## WZrN2 [P-6m2], +3% uniaxial strain along [0001]
DFT (PBE) results
DOS near EF (about ±0.2 eV): 0.142 states/eV per atom
E_strain: 11.44 meV per atom
axial stress under uniaxial loading (tensile positive): 11.51 GPa

## PtTe2, 2D form, +2% biaxial strain in its plane
revPBE results
E_strain: 8.751 meV per atom
average in-plane stress σ2D (+ tensile, − compressive): 1.526 N/m

## zinc-blende HgSe [F-43m], -0.75% biaxial strain in the (001) plane
r2SCAN meta-GGA results
E_strain: 0.341 meV per atom
mean in-plane stress σ∥ (positive = tensile): -0.261 GPa

## NbScTe4 [P-6m2]
PBE+D3(BJ) results
remark: without LO-TO splitting
top zone-centre optical mode: 240 cm^-1